DFT results

We ran DFT (LDA) on InGa3B2P6 (C2) (remark: doubtful: it includes the strain energy of another functional's geometry) and found that its formation energy is -0.2 eV per atom.

When SiCO4 (C2221) is calculated with PBE+D3 (remark: doubtful: it includes the strain energy of another functional's geometry), the formation energy is -1.9 eV per atom.